Calculated properties

We ran B2GP-PLYP-D3(BJ)//ωB97X-D3(BJ) on the gas-phase dissociation Y(OH)(OEt)2 → Y(OH)(OEt) + OEt (remark: not checked against measurements; a structure keeps a stray imaginary mode) and found that its bond dissociation energy D_0 is 4.73 eV.

We ran ωB97M-V//ωB97X-D3(BJ) on the gas-phase dissociation BPhCl2 → BCl2 + Ph (remark: not checked against measurements) and found that its bond dissociation energy D_0 is 5.19 eV.